r2SCAN+rVV10 run on SiCl₄ on the bare Y₂O₃(111) surface, bixbyite structure, molecularly adsorbed at 0.52 per nm² (remark: at best metastable, as a reacted form is lower in r2SCAN+rVV10) finished: shortest bond from adsorbate Cl to surface Y = 3.07 Å, largest change in Si-Cl bond length on adsorption = 0.019 Å